Simulation summary

Task: estimate the ωB97X-D3(BJ) result for gaseous TiCp2Cl (name: chlorobis(cyclopentadienyl)titanium).
Answer: min. Ti-C distance (centre to ligand) 2.340 Å, longest Ti–C distance from the central atom to a ligand 2.363 Å, Ti–Cl interatomic distance 2.319 Å, angle between the Ti–Cl bond and the Ti–Cp centroid vector 111 degrees and ∠Cp–Ti–Cp 138 degrees

Task: estimate the PBE0-D3(BJ) result for gaseous Ti(allyl)Cl3.
Answer: minimum Ti-C distance from the central atom to a ligand 2.168 Å, d_max(Ti-C), center to ligand 2.451 Å, minimum Ti-Cl distance from the central atom to a ligand 2.199 Å, d_max(Ti-Cl), center to ligand 2.211 Å, partial charge on the central Ti from IAO population analysis 1.22 e and Bader charge of the central Ti atom 1.98 e